First-principles data

[HSE06] SrFe2ZrO6 (Pmn21), (110) surface, 8.8 Å film (remark: not the ground state; doubtful: the cells may be in different spin or electronic states, so their differences needn't come from the stated change): ionization potential = 4.95 eV
[HSE06] FrTl2Cl3 (I4/mmm), (100) surface, 4.7 Å film: ionization potential = 6.07 eV
[GGA-PBEsol] orthorhombic indium gallium aluminum phosphide InGaAlP₃ (Cmc2₁, No. 36), (110) facet, 7.7 Å slab: ionization potential = 5.54 eV
[SG4] trigonal Ca₂SF₂ (P-3m1, No. 164), (10-11) facet, 9.0 Å slab: ionization potential = 2.17 eV
[HSE06] monoclinic Ba₄SbBr₅ (C2/m, No. 12), (110) facet, 9.5 Å slab: ionization potential = 4.26 eV
[rVV10] orthorhombic ordered ScSBr₀.₅I₀.₅ (Pmm2, No. 25), isolated sheet, 2-layer (remark: doubtful): ionization potential = 6.15 eV
[HSE06] tetragonal SmSF (P4/nmm, No. 129), (100) facet, 3.9 Å slab: ionization potential = 7.02 eV
[r²SCAN] trigonal GaAl₂N₂P (P3m1, No. 156), (11-20) facet, 6.7 Å slab: ionization potential = 5.21 eV
[rVV10] monoclinic indium bismuth sulfide InBiS (C2/m, No. 12), isolated sheet, 1-layer: ionization potential = 4.85 eV
[r²SCAN] rhombohedral ordered In₀.₂₅Ga₀.₇₅As₀.₂₅Sb₀.₇₅ (R3m, No. 160), (11-20) facet, 8.6 Å slab: ionization potential = 4.88 eV
[HISS] monoclinic barium copper chromium telluride BaCuCrTe₃ (P2₁/m, No. 11), (010) facet, 4.2 Å slab: ionization potential = 5.25 eV
[rev-vdW-DF2] monoclinic RhSeI (P2₁/m, No. 11), isolated sheet, 2-layer: ionization potential = 5.28 eV
[HISS] monoclinic cadmium mercury telluride Cd₂HgTe₃ (Cc, No. 9), (010) facet, 13.8 Å slab: ionization potential = 5.87 eV
[HSE06] rhombohedral ordered InP₀.₆As₀.₄ (R-3m, No. 166), (11-20) facet, 3.9 Å slab: ionization potential = 4.72 eV
[HSEsol] AgHg2InS4 (Cm), (010) surface, 4.1 Å film: ionization potential = 6.54 eV
[HISS] orthorhombic ordered LaP₀.₂As₀.₈ (Immm, No. 71), (010) facet, 6.1 Å slab (remark: doubtful: this k-mesh is coarse for a metal): ionization potential = 3.98 eV
[r²SCAN] In2GaSb3 (Imm2), (010) surface, 20.3 Å film: ionization potential = 4.62 eV
[GGA-PBEsol] monoclinic ordered AgGaS₀.₅Se₁.₅ (C2, No. 5), (100) facet, 5.4 Å slab: ionization potential = 5.95 eV
[N12-SX] trigonal indium aluminum arsenide In₅AlAs₆ (P31m, No. 157), (10-10) facet, 19.1 Å slab: ionization potential = 5.12 eV
[optB86b-vdW] rhombohedral ZnGa₄As₄S (R3m, No. 160), (11-20) facet, 7.9 Å slab: ionization potential = 5.24 eV
[HSE06] monoclinic copper hafnium sulfide Cu₂HfS₃ (C2/m, No. 12), (110) facet, 10.8 Å slab: ionization potential = 6.12 eV
[OFR2] MgLa2P2 (P4/mbm), (101) surface, 10.6 Å film: ionization potential = 3.03 eV
[r²SCAN+D3(BJ)] monoclinic lead cadmium iodide PbCdI₄ (C2/m, No. 12), isolated sheet, 2-layer: ionization potential = 6.34 eV
[GGA-PBEsol] K₂CdSiTe₄, thin film exposing the (100) face, roughly 13 angstroms thick, using the ordered phase's crystallographic axes, outermost tellurium atoms replaced by sulfur: ionization potential = 5.13 eV
[r²SCAN] cubic cesium thorium chloride Cs₂ThCl₆ (Fm-3m, No. 225), (111) facet, 6.2 Å slab: ionization potential = 7.42 eV
[HISS+SOC] trigonal SrCoO₆At (P312, No. 149), (11-20) facet, 5.2 Å slab: ionization potential = 7.84 eV
[HSE06] triclinic lithium thallium manganese bromide Li₂TlMnBr₆ (P-1, No. 2), (100) facet, 15.6 Å slab (remark: doubtful: the cells may differ in a second way, such as a distortion that only some of them made, so their differences needn't come from the stated change): ionization potential = 7.37 eV
[HSE06] tetragonal silver zinc aluminum selenide AgZn₂AlSe₄ (I-42m, No. 121), (100) facet, 11.5 Å slab: ionization potential = 6.37 eV
[HSE06] melilite-type Be₂Nd₂SiO₇, (100) facet, 3.7 Å slab: ionization potential = 6.56 eV
[LDA] triclinic ordered In₀.₂₅Ga₀.₇₅P₀.₂₅As₀.₇₅ (P1, No. 1), (010) facet, 8.1 Å slab: ionization potential = 5.25 eV
[rev-vdW-DF2] monoclinic tin germanide SnGe₅ (P2₁/m, No. 11), (010) facet, slab thickness 8.2 Å, H-passivated: ionization potential = 4.61 eV
[LDA] monoclinic bismuth orthoborate (BiBO₃) (P2₁/c, No. 14), (100) facet, 12.4 Å slab: ionization potential = 6.07 eV